First-principles data

clean (100)-oriented TiN surface, surface N atom (bonded to 5 Ti; level with the surface's top heavy atom; one of 13 alike) | r2SCAN+rVV10 | min. N-Ti bond distance: 2.12 Å | longest N–Ti bond length: 2.16 Å